DFT results

an added Ge atom in a-SiO2 (charge state +1, E_F at midgap, averaged over the lowest-energy site of each cell) was studied in HSE06 on r2SCAN geometries (remark: not checked against measurements; a learned potential made the glass), where its solution energy (against a free Ge atom) equals -1.04 eV.